First-principles data

Within r²SCAN, 1:2 ordered perovskite Nb$_2$CaBa$_3$O$_9$ is found to have a V/N of 14.7 Å³ per atom. Within HSE, SnAlSbO$_6$ in P312 is found to have a calculated E$_{gap}$ of 3.22 eV. ZnI2 in P-4m2 was studied in r²SCAN, static, by perturbation theory, where its powder-averaged static SHG coefficient equals 6.54 pm/V and its static SHG d$_{max}$ (parallel polarizations) equals 8.94 pm/V. Within r²SCAN, Cd$_2$NaSbTe in P-3m1 is found to have a V/N of 30.4 Å³ per atom. intermetallic ThAu in Cmcm was studied in r²SCAN, where its largest atom-resolved magnetic moment equals 0.16 μB, its saturation magnetization equals 0.10 T, its modulus of the electron spin polarization P(E$_F$) equals 12 % and its lowest energy among non-FM spin configurations, referenced to FM equals 7 meV per magnetic atom. Within HSE, R-Nb$_2$O$_5$ is found to have a calculated E$_{gap}$ of 3.72 eV. In experiments on Nb2O5 (U3O8 type), the band gap is 3.3 eV. Li$_2$ThC$_3$N$_6$ in R32 was studied in GGA-PBEsol, where its ΔH$_f$ equals -0.65 eV/atom. Within r²SCAN+rVV10, the potassium copper sulfide KCu$_6$S$_2$ in I4/mmm is found to have a V/N of 15.3 Å³ per atom.